With harmonic transition-state theory on rev-vdW-DF2, we obtain for Al–N(CH3)2 bond cleavage in Al(N(CH3)2)(EtCp)*, giving Al(EtCp)* and N(CH3)2*, on Al/Ru-terminated RuAl(110) (remark: this method missed its lab check on barriers) a log10 of the reverse reaction rate per site in s⁻¹ at unit coverages and 300 °C of 8.1.
With harmonic transition-state theory on rev-vdW-DF2, we obtain for the reaction Al(CH3CH(CH2)CH3)3Cl* → Al(CH3CH(CH2)CH3)3* + Cl* on Al/Ir-terminated IrAl(110) (remark: this method missed its lab check on barriers; the saddle has no imaginary mode on a rigid slab; the barrier may be too low, as DFT didn't follow the whole path) a log10 of the reverse reaction rate per site in s⁻¹ at unit coverages and 300 °C of 6.2.
Calculations on the reaction Si3H8* → SiH3SiHSiH3* + H* on Si-terminated tetragonal WSi2(112) precovered with 4.0 N(CH3)2 per nm² (1.24 nm² cell) with harmonic transition-state theory on RPBE//rev-vdW-DF2 yield a log10 of the reverse reaction rate per site in s⁻¹ at unit coverages and 300 °C of 0.8 and a common logarithm of the reaction probability per surface collision from the gas phase at 300 °C, layer blocking not included of -28.4.
Calculations on the reaction SiI2OH* → SiIOH* + I* on Si-terminated hexagonal MoSi2(10-11) with harmonic transition-state theory on r²SCAN+rVV10//rev-vdW-DF2 (remark: the same calculation in rev-vdW-DF2 missed its lab check on barriers; the surface itself rearranges; the barrier may be too low, as DFT didn't follow the whole path) yield a log10 of the reverse reaction rate per site in s⁻¹ at unit coverages and 300 °C of 5.3.
Calculations on the reaction HCl* → Cl* + H* on Si/Ti-terminated C54-TiSi2(131) (axes a < b < c) with harmonic transition-state theory on RPBE//rev-vdW-DF2 (remark: no saddle, as the path falls straight to the products; a reactant or product has no intact minimum) yield a log10 of the reverse reaction rate per site in s⁻¹ at unit coverages and 300 °C of -3.8.
Calculations on the reaction Ir(EtCp)(chd)* + H* → Ir(chd)* + EtCpH* on Ir(211) (EtCpH: 1-ethylcyclopentadiene, chd: 1,3-cyclohexadiene) with harmonic transition-state theory on r²SCAN+rVV10//rev-vdW-DF2 (remark: the same calculation in rev-vdW-DF2 missed its lab check on barriers; close to its periodic image, so may depend on the cell's size; a lower path, on which other bonds change too, may exist; a much lower path may exist; only an estimate, as no saddle converged) yield a log10 of the reverse reaction rate per site in s⁻¹ at unit coverages and 300 °C of -15.2.
Calculations on the reaction CHC* → C2* + H* on Si-terminated NbSi2(10-12) precovered with 11.7 Si per nm² (1.53 nm² cell) with harmonic transition-state theory on optB88-vdW//rev-vdW-DF2 (remark: the same calculation in rev-vdW-DF2 missed its lab check on clean surfaces' barriers; the surface itself rearranges; the layer rearranges into a lower form than its reference; the layer has a lower arrangement that the search missed; the barrier may be too high, as the path starts above the reactants' lowest state; a lower path, on which other bonds change too, may exist) yield a log10 of the reverse reaction rate per site in s⁻¹ at unit coverages and 300 °C of 0.0.
With harmonic transition-state theory on RPBE//rev-vdW-DF2, we obtain for the reaction SiH4* → SiH3* + H* on Co/Si-terminated CoSi(100) precovered with 1.3 iPr-amd per nm² (1.56 nm² cell, iPr-amd: N,N'-diisopropylacetamidinate) (remark: the saddle has no imaginary mode on a rigid slab; the saddle is mainly another motion than the bond's breaking) a log10 of the reverse reaction rate per site in s⁻¹ at unit coverages and 300 °C of 8.4 and a common logarithm of the reaction probability per surface collision from the gas phase at 300 °C, layer blocking not included of -1.3.
Calculations on the reaction Rh(cyclo[CCHCHCHCH])(C2H4)2* → Rh(C2H4)2* + cyclo[CCHCHCHCH]* on Rh(100) with harmonic transition-state theory on optB88-vdW//rev-vdW-DF2 (remark: the same calculation in rev-vdW-DF2 missed its lab check on barriers; the saddle has no imaginary mode on a rigid slab) yield a log10 of the reverse reaction rate per site in s⁻¹ at unit coverages and 300 °C of 9.3.
With harmonic transition-state theory on r²SCAN+rVV10//rev-vdW-DF2, we obtain for the conversion of adsorbed Ti(N(CH3)2)2(NH3)Cl2 into adsorbed Ti(N(CH3)2)2(NH3)Cl plus adsorbed Cl on the (100) surface of TiN terminated by both N and Ti (remark: the same calculation in rev-vdW-DF2 missed its lab check on barriers; a lower minimum than the products' lies just after the saddle) a log10 of the reverse reaction rate per site in s⁻¹ at unit coverages and 300 °C of 10.2.
Calculations on the reaction Hf(N(CH3)2)4* + H* → Hf(N(CH3)2)3* + HN(CH3)2* on Hf/N-terminated HfN(100) with harmonic transition-state theory on RPBE//rev-vdW-DF2 (remark: the saddle is only one stage's, and another may be higher; DFT didn't follow the whole path) yield a log10 of the reverse reaction rate per site in s⁻¹ at unit coverages and 300 °C of -3.7.
With harmonic transition-state theory on rev-vdW-DF2, we obtain for the reaction Ru(PhEt)(chd)* → Ru(cyclo[C(CHCH3)CHCHCHCHCH])(chd)* + H* on Ru(10-11) (PhEt: ethylbenzene, chd: 1,3-cyclohexadiene) (remark: this method missed its lab check on barriers; an adsorbate's ring lies on the surface, and has nearly left its metal) a log10 of the reverse reaction rate per site in s⁻¹ at unit coverages and 300 °C of -20.6.
With harmonic transition-state theory on RPBE//rev-vdW-DF2, we obtain for the reaction NiCp(NO)* → Ni(cyclo[CCHCHCHCH])(NO)* + H* on Ni-terminated δ-Ni2Si(100) (axes b < a < c) precovered with 15.3 Si per nm² (supercell area of 1.05 nm²) (remark: the surface itself rearranges; an adsorbed state may be short-lived; a lower path, on which other bonds change too, may exist) a log10 of the reverse reaction rate per site in s⁻¹ at unit coverages and 300 °C of -8.3.
With harmonic transition-state theory on RPBE//rev-vdW-DF2, we obtain for the reaction SiHCl3* → SiCl3* + H* on Cu(111) a log10 of the reverse reaction rate per site in s⁻¹ at unit coverages and 300 °C of 6.1 and a log10 of the probability of reaction per surface impingement from the gas at 300 °C of -10.8.
Calculations on the reaction Ni(CH3C(CH2)CH3)Cl* → NiCl* + CH3C(CH2)CH3* on Al-terminated NiAl(100) with harmonic transition-state theory on r²SCAN+rVV10//rev-vdW-DF2 (remark: the same calculation in rev-vdW-DF2 missed its lab check on barriers; the barrier may be too low, as DFT didn't follow the whole path) yield a log10 of the reverse reaction rate per site in s⁻¹ at unit coverages and 300 °C of 6.4.
With harmonic transition-state theory on optB88-vdW//rev-vdW-DF2, we obtain for the CH4* → CH3* + H* elementary reaction on Si-terminated CoSi2 ((111) facet) with a CH3 precoverage of 5.4 per nm² (supercell area of 1.12 nm²) (remark: the same calculation in rev-vdW-DF2 missed its lab check on clean surfaces' barriers; the surface itself rearranges; the layer rearranges into a lower form than its reference) a log10 of the reverse reaction rate per site in s⁻¹ at unit coverages and 300 °C of -4.2.